* gaseous Si(tBu)F2, name: (tert-butyl)difluorosilicon: CCSD(T)//ωB97X-D3(BJ) (remark: not checked against measurements) vertical ionization energy 8.37 eV, adiabatic ionization energy 7.31 eV, vertical electron affinity 1.07 eV, anion vertical detachment energy 2.31 eV